Computed values

TaMo2 [Fmmm] was studied in r2SCAN meta-GGA, where its DOS within ~0.2 eV of E_F equals 0.492 states/eV per atom and its mean Fermi velocity ⟨v_F⟩ equals 7.606 10⁵ m/s.
Within WC, Zr6BSn2 [P-62m] (remark: doubtful) is found to have a DOS within ~0.2 eV of E_F of 0.675 states/eV per atom.
ordered Hf0.5Ti0.5Ge [Cmmm] (on the lattice of HfTiSi2) was studied in DFT (PBEsol), where its DOS within ~0.2 eV of E_F equals 0.437 states/eV per atom and its mean Fermi velocity ⟨v_F⟩ equals 4.097 10⁵ m/s.
Pd6Ge2Si [P-6] (+0.5% biaxial strain in the (0001) plane) was studied in revPBE, where its DOS within ~0.2 eV of E_F equals 0.219 states/eV per atom.